{"compound": "Cu", "space_group": "Fm-3m", "system": "Ti_Cu + H_i defect complex, 108-site supercell, 4.05 Å apart, sharing 1 host neighbour, H beside 6 Cu", "method": "RPBE on rescaled r2SCAN geometries", "remark": "not checked against measurements", "binding energy (positive if they attract) [eV]": 0.034}
{"compound": "tetragonal P42/nmc HfO2 with Pb substituting 6.25% of the cation sites and charge-compensating vacancies on 3.12% of the O sites", "system": "stress-free, one quasi-random Hf30Pb2O62 cell", "method": "r2SCAN+rVV10", "remark": "the tetragonal cell is distorted, and is tetragonal only on average", "density [g/cm³]": 10.440, "effective polar phonon frequency [cm-1]": 261}
{"compound": "In3AlAs4", "space_group": "P-43m", "system": "hydrogen-on-arsenic substitution, an ordered alloy", "method": "DD-RSH-CAM", "highest stable charge [e]": 2, "lowest stable charge [e]": 0.00}
{"compound": "HfZrO4", "space_group": "P-1", "system": "S on O's site, an ordered alloy, on the 2i site with 1 Hf + 2 Zr + 1 O neighbours at a mean 2.20 Å, with the pure elements as reservoirs", "method": "HSE06", "remark": "an unsure finite-size correction; not checked against measurements", "formation energy with Fermi level at valence band top (charge +6) [eV]": -4.89}
{"compound": "amorphous 1:2:1 indium-gallium-zinc oxide", "system": "O atom (of a hydroxyl; neighbours Ga at 1.92 Å (which has 5 O), Zn at 2.07 Å (5 O); H at 0.971 Å; 0.97 Å from the defect) at interstitial H (charge -1; as a hydroxyl; nearest metals Ga at 2.4 Å, Zn at 2.5 Å, Zn at 2.5 Å, In at 2.6 Å and Ga at 2.8 Å)", "method": "HSE06 ΔSCF on r2SCAN geometries", "remark": "a learned potential made the glass; metals trap two of the electrons, and in HSE06 such forms are almost never as stable as charge +1; without the cell's charged background, about 0.2 eV higher per unit of positive charge", "core-level O 1s binding-energy shift (relative to its element's mean in the defect-free film) [eV]": 1.30}
{"compound": "vitreous Y2Si2O7", "system": "reaction Si-O + H2O → Si-OH + H-O of one molecule with one Si-O bond, at one 1.57 Å bond picked for a low transition state, with the attacked Si bonded to 4 O, and the leaving O to 1 Si and 1 Y at an angle of 139° to the bond", "method": "PBE0-D3(BJ) on r2SCAN+rVV10 geometries", "remark": "barely checked against measurements; a learned potential made the glass; other bonds change too; probably about 0.2 eV too low, to judge by coupled cluster on molecules; the search is unsure in glasses with a metal; the highest of 2 saddles; includes the molecule's move from another atom, where it may react more easily; the attacked bond doesn't fully break; a higher saddle may lie on the way", "activation barrier (from the molecule's lowest state beside the bond) [eV]": 0.94}
{"compound": "B4 ZnO", "system": "fluorine-on-oxygen substitution, charge +1, no free-carrier scattering, averaged over directions", "method": "HSE06 (partly with r2SCAN force constants) + T-matrix and Boltzmann transport", "remark": "the same calculation in r2SCAN missed its lab check on dopants that give free carriers; the defect's scattering is probably a little low", "threshold defect concentration (lowering the lattice thermal conductivity at 300 K by 10%) [cm⁻³]": 4.8e+19, "threshold defect concentration (lowering the lattice thermal conductivity at 300 K by 50%) [cm⁻³]": 8.5e+20}
{"compound": "neutral Si atom interacting with a neutral Zn atom in vacuum", "system": "lowest electronic state found, head-on collision, by centre-of-mass energy", "method": "scalar-relativistic Hartree-Fock", "remark": "not checked against measurements", "distance of closest approach (at 1 eV) [Å]": 1.971, "distance of closest approach (at 3 eV) [Å]": 1.770, "distance of closest approach (at 10 eV) [Å]": 1.479, "distance of closest approach (at 30 eV) [Å]": 1.183, "distance of closest approach (at 100 eV) [Å]": 0.897, "distance of closest approach (at 300 eV) [Å]": 0.688}